Computed values

Q: What does r2SCAN-D4//ωB97X-D3(BJ) give for gaseous ZrO (name: zirconium monoxide) (remark: not checked against measurements; a ground state's spin is unsure; not a one-electron transition, so may not be a spectrum's first strong band)?
A: The vertical IE is 6.78 eV.

Task: estimate the RPBE result for MeSH adsorbed on bare NiSi(010), in the setting Pnma, whose b is the shortest axis (intact molecule, surface coverage 0.89 nm^-2) (remark: not checked against measurements; the thin slab distorts; the surface is metastable, as it has a lower form; at best metastable, as a reacted form is lower in r2SCAN+rVV10).
Answer: ΔE$_{ads}$ (negative means binding) -0.43 eV

Task: estimate the ωB97M-V//ωB97X-D3(BJ) result for the gas-phase dissociative electron attachment e⁻ + SOBr → SO + Br⁻ (remark: not checked against measurements).
Answer: thermochemical threshold at 0 K -1.50 eV

Task: estimate the rev-vdW-DF2 result for Ti(CH3CH(CH3)O)2(NH2) adsorbed on N/Ti-terminated TiN(100).
Answer: net QTAIM charge on the adsorbate -0.21 e, change in work function due to adsorption of one adsorbate per 1.34 nm² -0.55 eV and ω$_{max}$ of the adsorbate (harmonic) 3450 cm^-1

Q: What does r²SCAN give for a Ga atom (bonded to 4 O at 1.88 to 1.89 Å) in amorphous Ga-Zn oxide (Ga:Zn = 1:1) (defect-free, quenched sample 1) (remark: such values missed their lab check; a learned potential made the glass)?
A: The ⁷¹Ga quadrupolar coupling constant C_Q is 12.7 MHz and the quadrupole asymmetry parameter η is 0.81.

Task: estimate the HSE06 on r2SCAN geometries result for an O atom (bonded to 2 In, 1 Ga and 1 Zn; to 2 In and 1 Ga without the defect; 3.88 Å from the defect) at an O vacancy (charge 0; the missing O was bonded to 1 In, 1 Ga and 1 Zn; nearest metals Ga at 1.5 Å, In at 1.7 Å, Zn at 2.0 Å, Ga at 3.1 Å and Zn at 3.5 Å) in amorphous In-Ga-Zn-O (In:Ga:Zn = 2:1:1) (remark: such values missed their lab check; a learned potential made the glass).
Answer: ¹⁷O quadrupole coupling constant (C_Q) 4.10 MHz

Q: What does r²SCAN give for an O atom (bonded to 1 In, 1 Ga and 1 Zn; 3.69 Å from the defect) at an O vacancy holding two H (charge +2; as one H on metal and a hydroxyl; the missing O was bonded to 3 In and 1 Zn; nearest metals Zn at 1.7 Å, In at 2.2 Å, In at 2.3 Å, In at 2.5 Å and Zn at 3.0 Å) in InGaZnO$_{4}$ with an amorphous structure (remark: not checked against measurements; a learned potential made the glass; without the cell's charged background, about 0.2 eV higher per unit of positive charge; with the core hole its sign may differ)?
A: The initial-state O 1s core-level shift (CLS) from the mean O binding energy in the defect-free film is 0.26 eV and the O 1s binding energy shift in the initial-state approximation, relative to the same atom without the defect is 0.08 eV.

Task: estimate the TASK on r2SCAN geometries result for Sb-doped SnO$_{2}$ (P42/mnm, 4.17% of Sn sites substituted, 1.1×10²¹ cm⁻³) (periodically repeated neutral dopants, lattice constants fixed at the undoped r2SCAN values, no SOC) (remark: the same calculation in HSE06 missed its lab check).
Answer: m*$_{opt}$ (electrons) 0.410 m_e and plasma energy E$_{p}$ without background dielectric screening 1.97 eV

Task: estimate the r²SCAN result for an O atom (bonded to 2 Ga and 1 Zn; 3.01 Å from the defect) at an O vacancy holding one H (charge -1; as H on metal; the missing O was bonded to 1 In, 1 Ga and 1 Zn; nearest metals Zn at 1.8 Å, In at 2.3 Å, Ga at 2.8 Å, Zn at 3.2 Å and Ga at 3.5 Å) in amorphous In-Ga-Zn-O (In:Ga:Zn = 1:3:2) (remark: not checked against measurements; a learned potential made the glass; metals trap two of the electrons, and in HSE06 such forms are almost never as stable as charge +1; includes a lasting rearrangement of the glass; without the cell's charged background, about 0.2 eV higher per unit of positive charge; with the core hole its sign may differ).
Answer: initial-state O 1s core-level shift (CLS) from the mean O binding energy in the defect-free film 0.28 eV and O 1s binding energy shift in the initial-state approximation, relative to the same atom without the defect 0.04 eV

Q: What does RPBE//rev-vdW-DF2 give for the reaction SiH2OC(CF3)(CHC(CF3)(O))* → hfac* + SiH2* on Rh(211) (hfac: hexafluoroacetylacetonate) (remark: not checked against measurements)?
A: The ΔE$_{r}$ (each adsorbed species calculated separately) is -0.55 eV.

Q: What does optB88-vdW//rev-vdW-DF2 give for CH$_{3}$O adsorbed on Cl-precovered Ir(111) with 7.8 Cl atoms per nm² (surface cell area 1.03 nm²) (remark: the same calculation in rev-vdW-DF2 missed its lab check on clean surfaces; the layer rearranges into a higher form than its reference, and a lower one may exist; the search may have missed a lower arrangement of the layer)?
A: The formation energy E$_{f}$ with respect to gaseous CH$_{4}$, H$_{2}$O and H$_{2}$ is 1.57 eV and the change in E$_{ads}$ with respect to the pristine surface (positive = less strongly bound) is 0.50 eV.

Q: What does transition-state theory on optB88-vdW//r2SCAN+rVV10 give for the reaction O-H* + Hf(NMe2)4 → O-Hf(NMe2)3* + HNMe2 (Hf(NMe2)4 = tetrakis(dimethylamido)hafnium) at a full inhibitor layer of (dimethylamino)trimethylsilane (bound by SiMe3(NMe2) + H* → SiC3H9* + C2H7N; 2.7 per nm²), less one molecule per cell, on model native oxide of Mo: a-MoO$_{3}$, 4.1 OH nm⁻² (1.46 nm² supercell, gas pressure 10 Pa) (remark: not checked against measurements; from a constrained structure, not a true saddle; its electronic state is in doubt; one patch of a glass that a learned potential made; the true top may be higher; with estimated vibrations)?
A: The Arrhenius E$_{a}$ of the reaction from the adsorbed state at 250 °C is 0.75 eV, the log10 of the surface reaction rate constant relative to the adsorbed state, k in s⁻¹, T = 250 °C is 5.4, the log10(k_−1/s⁻¹) for the reverse step at 250 °C is 4.1 and the log10 of the fraction of impinging molecules that react at 250 °C is -0.1.

Q: What does HISS give for silicon dangling bond with two Si neighbors and one O neighbor, near the interface between Si(001) and Al$_{2}$O$_{3}$ (0.6 Å into the Si from interface 1, the upper (001) face of Si against Al2O3, total charge 0, reaction: Si• + HCl → Si-Cl + H) (remark: one path at one site in one model; the released atom ends up bonded, not free; the products have a lower arrangement; not checked against measurements)?
A: The E$_{FS}$ − E$_{IS}$ is -0.82 eV.

Task: estimate the HISS result for the F interstitial in m-HfO$_{2}$ (net magnetization 2 μB (q = +1), 1 μB (q = 0), metastable geometry for q = 0) (remark: the same atoms are lower as another defect; the host also self-traps holes; from an extrapolated curve; such barriers missed their lab check, and real ones can be far lower).
Answer: classical thermal barrier for hole capture from the 1D configuration-coordinate model, starting charge state 0 0.04 eV and Marcus activation energy for hole capture by the defect in charge state 0 0.04 eV

Q: What does PBEsol ΔSCF on r2SCAN+rVV10 geometries give for a C atom (in C5H5Co; bonded to H, 2 C and Co; one of 5 alike) of reacted CoCp(CO)2 (split into C5H5Co (on Si and Ti), CO (on Ti) and CO (on Si and Ti)) on clean C54-TiSi$_{2}$(001) slab (adsorption density 0.64 nm⁻²) (remark: not checked against measurements; the thin slab distorts; the surface is metastable, as it has a lower form; other products may be lower)?
A: The core-level C 1s binding-energy shift (relative to C bonded to H, 2 C and Co in gaseous CoCp(CO)2, after adding the adsorbate-free surface's work function) is -2.59 eV.

Q: What does PBEsol ΔSCF on r2SCAN+rVV10 geometries give for a surface O atom (bonded to 4 La; 2.3 Å below the surface's top heavy atom) of fluorinated hexagonal La2O3(0001), with 15.0 F per nm² (remark: its lab check passed, but had no case like this; one of several forms of this termination; the surface is metastable, as it has a lower form; the substrate's O line converged slowly; a little less sure, as it converged slowly)?
A: The O 1s binding energy shift relative to the substrate peak is 0.21 eV.

Task: estimate the r2SCAN-D4//ωB97X-D3(BJ) result for gaseous GaMe(OSiH3) (name: methyl(siloxo)gallium) (remark: not checked against measurements).
Answer: vertical IE 7.91 eV, IP_ad 6.78 eV, EA (vertical) 1.16 eV, adiabatic electron affinity (AEA) 1.62 eV and anion vertical electron detachment energy (VEDE) 1.95 eV

Q: What does HSE06 give for the H interstitial adjacent to a vacancy on the O sublattice in tetragonal HfSiO$_{4}$ (No. 141) (ground-state configuration in each charge state) (remark: not checked against measurements)?
A: The relaxation volume for q = -3, E$_{F}$ at the VBM is 5.3 Å3, the relaxation volume for q = -3, E$_{F}$ at the CBM is -6.5 Å3, the linear strain dependence of the formation energy under in-plane biaxial tension on (001), defect charge -3, Fermi level pinned at the valence band edge is -27 meV/%, the strain derivative of the defect formation energy for uniaxial stress along [100] (tensile strain positive), charge state -3, E$_{F}$ at the VBM, minimum over defect orientations is -45 meV/% and the formation energy change per unit tensile strain under [100] uniaxial stress, highest value over orientations, q = -3, E$_{F}$ at the valence band maximum is 19 meV/%.

Q: What does HSE06-D3//r2SCAN+rVV10 give for BCl$_{3}$ on non-crystalline Al$_{2}$O$_{3}$ with 7.2 F per nm² (coverage 0.90 per nm², reacted: split into BCl2 (on O) and Cl (on Al), 1 B-Cl bond opened) (remark: not checked against measurements; one small patch, and a learned potential made the glass; the surface is metastable, as it has a lower form; other products may be lower)?
A: The reactive adsorption energy from the gas (negative if exothermic) is -2.09 eV.

Q: What does RPA+rSE@PBEsol//r2SCAN+rVV10 give for PH$_{3}$ on clean Si(100)-p(2×2) with buckled dimers (intact molecule, surface coverage 0.85 nm^-2) (remark: not checked against measurements)?
A: The ΔE$_{ads}$ (negative means binding) is -1.13 eV.

Task: estimate the GGA-PBEsol result for the band of the Al-O stretch of OH bonded to Al (one mode per cell) on saturated AlN(10-10) with one Al–OH bond per topmost Al and one N–H bond per topmost N (cell area 0.9 nm²) (remark: not checked against measurements).
Answer: out-of-plane IR intensity per cell 290 km/mol

Task: estimate the HSE06//r2SCAN+rVV10 result for initially bare bixbyite In2O3(111), after replacing 6.8 O per nm² by 2 Cl each (1.78 nm² cell) (remark: a rebuilt layer, which a real surface needn't reach).
Answer: E$_{vac}$(modified) − E$_{vac}$(unmodified), each relative to the potential deep in the slab 1.38 eV

Task: estimate the rev-vdW-DF2 on r2SCAN+rVV10 geometries result for the reaction P-O + HCl → P-Cl + H-O of one molecule with one P-O bond in phosphosilicate glass (PSG) with P:Si = 1:8 (Si$_{32}$P$_{4}$O$_{74}$ model) (single 1.6 Å bond picked for low TS energy, attacked P 4-fold coordinated by O, leaving O 2-fold coordinated by P, bond angle at that O 133°) (remark: barely checked against measurements; the glass is a bond-switching model; other bonds change too; probably about 0.2 eV too low, to judge by coupled cluster on molecules; the highest of 2 saddles; a higher saddle may lie on the way).
Answer: transition state energy E$_{TS}$ (referenced to the free gas and pristine glass) 1.21 eV and activation barrier ΔE‡ referenced to the molecule's most stable precursor state at the bond 1.38 eV

Q: What does HSE06-D3(BJ)//r2SCAN+rVV10 with a ωB97M-V cluster correction give for the etch step (*O)SiF3 + H2(g) → *OH + SiHF3(g) (H2 breaking the last Si-O back bond; once the site has reacted with 2 HF) on amorphous SiO2 with 4.1 OH per nm² (at the Si that starts bonded to F at 1.56, F at 1.57, F at 1.57 and O at 1.60 Å, whose 1.60 Å bond breaks, 1.45 nm² cell) (remark: r2SCAN+rVV10 missed its lab check on barriers; one patch of a glass that a learned potential made; one site of one small amorphous model; the surface is metastable, as it has a lower form)?
A: The activation energy E$_{a}$ with respect to the adsorbed reactant state is 2.52 eV, the ΔE‡ measured from the separated reactants is 2.43 eV and the activation energy of the reverse reaction starting from the adsorbed products is 1.63 eV.

Task: estimate the PBE0-D3(BJ) result for the gas-phase reaction Zn(NEtMe)2 + NH3 → Zn(NH2)(NEtMe) + HNEtMe (remark: not checked against measurements; the saddle lies below the separated products; the barrier from the reactants' complex may be much higher).
Answer: enthalpy of activation, ΔH‡, at T = 298 K for a single step, with separated reactants as the zero of enthalpy -6.5 kJ/mol and entropic term ΔS‡ of the one-step barrier at 298 K and 1 bar, measured from separated reactants -160 J/(mol K)

Q: What does scalar-relativistic PBE0 give for an isolated pair of neutral Cs and Ir atoms (lowest electronic state found, relative to the separate atoms) (remark: not checked against measurements)?
A: The pair interaction energy at an interatomic distance of 0.4 Å is 8886.6 eV, the pair interaction energy at an interatomic distance of 0.45 Å is 6189.6 eV, the pair interaction energy at an interatomic distance of 0.5 Å is 4467.4 eV, the pair interaction energy at an interatomic distance of 0.6 Å is 2486.2 eV, the pair interaction energy at an interatomic distance of 0.7 Å is 1435.1 eV and the pair interaction energy at an interatomic distance of 0.8 Å is 858.5 eV.

Q: What does harmonic transition-state theory on rev-vdW-DF2 give for CHCHCHCHCHO* dissociation to CHCHCHCCHO* + H* at the (111) surface of copper (remark: this method missed its lab check on barriers)?
A: The log10 of the rate constant of the forward reaction in s⁻¹ at 200 °C is 2.6, the log10 of the rate constant of the forward reaction in s⁻¹ at 300 °C is 4.4, the log10 of the rate constant of the forward reaction in s⁻¹ at 400 °C is 5.7 and the log10 of the site-normalized backward rate constant in s⁻¹ at unit coverages, 300 °C is 7.8.

Q: What does HSE06 give for Ca replacing Ga in monoclinic Ga$_{2}$O$_{3}$ (ground-state configuration in each charge state) (remark: not checked against measurements)?
A: The relaxation volume for q = -1, E$_{F}$ at the VBM is 12.8 Å3, the relaxation volume for q = -1, E$_{F}$ at the CBM is 5.4 Å3, the linear strain dependence of the formation energy under in-plane biaxial tension on (001), defect charge -1, Fermi level pinned at the valence band edge is -226 meV/% and the strain coefficient of the formation energy for uniaxial stress along [100], tension positive, charge state q = -1, E$_{F}$ = VBM is -50 meV/%.

Task: estimate the ωB97X-D3(BJ) result for gaseous Cr(PF3)⁺ (sextet, cation of: (trifluorophosphine)chromium).
Answer: d(Cr–P) 2.526 angstrom

Q: What does r2SCAN+rVV10//rev-vdW-DF2 give for atomic F adsorbed on Si-terminated tetragonal MoSi2(112) precovered with 14.5 F per nm² (1.24 nm² cell) (remark: the same calculation in rev-vdW-DF2 missed its lab check on clean surfaces; the surface itself rearranges; the layer has a lower arrangement that the search missed; may include a further rebuilding of the surface)?
A: The binding energy to the surface (negative if bound) is -5.05 eV and the change in E$_{ads}$ with respect to the pristine surface (positive = less strongly bound) is 0.50 eV.

Task: estimate the GGA-PBEsol result for randomly distributed Sc_Al substitutional defects in cubic Al$_{2}$Sc (No. 227) (5.9 defects per 100 lattice sites, i.e. 9% of the Al sublattice).
Answer: crystal density 3.07 g/cc and ΔV/V$_{0}$ vs. the defect-free crystal with equal site count (uncertainty ≥ 0.5 percentage points) 3.4 %

Task: estimate the B2GP-PLYP-D3(BJ)//ωB97X-D3(BJ) result for the gas-phase dissociative electron attachment e⁻ + Ti(OEt) → Ti⁻ + OEt (remark: not checked against measurements; a ground state's spin is unsure; a structure keeps a stray imaginary mode).
Answer: thermochemical threshold at 0 K 3.95 eV